Computed values

We ran MACE-MPA-0 (machine-learned potential) on L11 CuNi and found that its volume is 11.4 Å³/atom. We ran PBEsol on V4Sn3GeH4 (space group P-6m2) and found that its volume is 11.8 Å³/atom.